At the DFT-r2SCAN level, TiMoN2 (P63/mmc) shows a calculated density of 7.33 g/cm³, a formation energy ΔE_cp relative to the most competing phases of 202 meV/atom, a cohesive energy of 6.01 eV atom⁻¹ and a DOS(E_F) of 0.69 per eV per atom.
According to DFT-r2SCAN, chalcopyrite NaPN2 (I-42d) has a calculated density of 3.17 g/cm³, a formation energy ΔE_cp relative to the most competing phases of -210 meV/atom and a cohesive energy of 4.31 eV atom⁻¹.